Computed values

Formula	Case	Functional	Remark	Harmonic normal-mode frequency [cm⁻¹]
hydroxylated (101) face of α-cristobalite SiO2 with 4.9 OH nm⁻² present as single silanols	band of the O-H stretch of weakly hydrogen-bonded OH bonded to Hf and Si (one mode per cell) at the reacting site after the step O-HfI3* + NH3 → O-HfI2(NH2)* + HI (earlier: HfI4 binds at O-H and loses I as HI), 1.6 nm² cell	rev-vdW-DF2	such values missed their lab check in r2SCAN+rVV10; the product may have lower forms	3522